With DD-RSH-CAM, we obtain for interstitial titanium (Ti_{i}) in monoclinic Al7BN8 in No. 8 (atomically ordered alloy) (remark: a lower state may be missing; the guest may have taken a host atom's site; this method missed its lab check on levels) a zero phonon line (hole capture at charge +1) of 3.28 eV, a relaxation energy (hole capture at charge +1) of 0.83 eV, a mean phonon energy (hole capture at charge +1) of 84 meV, a lower bound on the Huang Rhys factor (hole capture at charge +1) of 9.9, a classical barrier to nonradiative capture (hole capture at charge +1) of 1.81 eV and an emission peak if radiative (hole capture at charge +1) of 2.45 eV.